Computed values

According to r²SCAN, Sr3Au2Al4 (space group C2/m) has a shear modulus of 22.5 GPa, a Young's modulus of 58.5 GPa, a Poisson ratio of 0.30, a density of 5.40 g/cm³, a hydrostatic bulk modulus of 49.1 GPa and a universal anisotropy index of 0.52. At the r2SCAN+rVV10 level, Bi2Cu2ScO4S2 (space group I4/mmm) shows a shear modulus of 47.8 GPa, a Young's modulus of 121 GPa, a Poisson ratio of 0.27, a density of 7.23 g/cm³, a hydrostatic bulk modulus of 81.3 GPa and a universal anisotropy index of 0.91.